DFT results

crystal; space group; system; method; remark; result; experiment
SrInBi2; P4/mmm, No. 123; neutral Sr antisite on the In site, cell size N_atoms = 32; MS-PBEl; -; DOS near EF (about ±0.4 eV) 0.457 states/eV per atom; -
Ga7P2As2Sb3; Cm; Ge substituting for Sb (site 1 of 3), 1 in 9; r2SCAN; -; "a-axis length 7.078 Å; lattice parameter b 4.064 Å; c-axis length 23.67 Å; average distance from the dopant site to its 4 nearest neighbors 2.405 Å; relative change in volume per atom -1.552 %"; -
MoPO4F; C2/c; -; WC; -; calculated VBM–CBM gap 0.0 eV; -
Y2O2BrI; P4mm; sheet, 2 layers; r2SCAN+D3(BJ)-ATM; -; average electron effective mass 2.54 mₑ; -
YZr2N3; I4/mmm; (001) surface, 7.0 Å film; r2SCAN; -; "mean nearest-neighbour (NN) spacing 2.280 Å; extent of the slab's atomic coordinates along the surface normal 4.829 Å; minimum nearest-neighbour distance 2.213 Å"; -
Ba8Ir4AlGa3; R3m, No. 160; -; HSE12s; -; "DOS near EF (about ±0.4 eV) 0.825 states/eV per atom; ΔE_mix vs. R3m Ba2IrAl and R3m Ba2IrGa -0.595 meV per atom"; -
MnGeO3; C2/c, No. 15; (001) surface plane, 7.7 Å thick; PBEsol+DMFT; not the ground state; "highest long-lived on-site d-electron moment in the paramagnetic (PM) phase 4.883 μ_B; max. d-shell μ_inst 4.895 μ_B"; -
Ga6Al2As7Sb; Pmm2; neutral Al vacancy, 32-atom cell; DD-PBE0; -; calculated highest occupied to lowest unoccupied eigenvalue gap 0.000 eV; -
Y2CoInGa; Cm; -; r2SCAN; -; DOS near EF (about ±0.4 eV) 0.670 states/eV per atom; -
orthorhombic CaTiO3; Pnma, No. 62; (001) surface plane, 5.3 Å thick; HSEsol; -; calculated VBM–CBM gap 4.5 eV; bulk CaTiO3 (Pnma): band gap 3.62 eV
NbFe4Pt5; P4/mmm, No. 123; (101) surface plane, 10.8 Å thick; PBEsol; -; net magnetic moment μ 1.3 μ_B/atom; -
YTi2Co2; I4/mmm, No. 139; -; PBEsol; -; "second-order elastic constant C33 178.5 GPa; second-order elastic constant C44 38.46 GPa; νH 0.360; polycrystalline longitudinal sound velocity 5.491 km/s; transverse sound velocity vt of the polycrystalline aggregate 2.570 km/s; Debye temperature derived from elastic moduli 339.6 K"; -
Co4Pt; I4/m, No. 87; -; r2SCAN; doubtful: it includes the strain energy of another functional's geometry; E_form -0.1 eV atom⁻¹; -
infinite-layer CaCuO2; -; F on the O site, 1 of 16 replaced; r2SCAN; -; DOS near EF (about ±0.4 eV) 0.160 states/eV per atom; -
NiCu5; P-3m1, No. 164; (10-10) surface plane, 6.5 Å thick; r2SCAN; -; "DOS near EF (about ±0.2 eV) 0.454 states/eV per atom; degree of spin polarisation around EF -23.50 %; maximum local spin moment 0.616 μ_B"; -
Ga3AlSb4; Pm; neutral Sb vacancy (site 2 of 4), 32-atom cell; r2SCAN; -; "average outward movement of the atoms coordinating the defect site -0.302 Å; maximum host-atom displacement Δr_max 0.865 Å"; -
LaAg2Zn; R-3m, No. 166; (11-20) surface plane, 9.1 Å thick; r2SCAN+SOC; doubtful: it includes the strain energy of another functional's geometry; surface energy per unit area 1.0 J m-2; -
HfTa4Nb2C7; C2/m, No. 12; neutral Ta antisite on the Nb site, relative to the pure elements, supercell of 28 atoms; r2SCAN-L; doubtful: it includes the strain energy of another functional's geometry; E_f 0.0 eV; -
Ta3FeS6; P6322; Co substituting for Fe, 1 in 4; HSE06; doubtful; total spin moment ms of the cell 5.543 μ_B; -
MgHf4N5; I4/m, No. 87; (100) surface plane, 10.6 Å thick; r2SCAN; -; work function Φ 2.5 eV; -
Au3In3Sn2; -; (110) film, t_film ≈ 10 Å, surface ∥ parent {110}_tet, Ag replacing the outermost In; PBEsol; -; work function Φ 4.4 eV; -
CsK4CuBi2; R-3m, No. 166; -; PET-OMat-S (machine-learned potential); -; Debye temperature derived from elastic moduli 105.8 K; -
La2NiAl4Ge2; I4/mmm, No. 139; (100) surface plane, 6.3 Å thick; HISS+SOC; doubtful: it includes the strain energy of another functional's geometry; surface energy per unit area 1.1 J m-2; -
B11 TiAg; P4/nmm; W substituting for Ag, 1 in 16; PBEsol; -; substitution energy 2.1 eV; -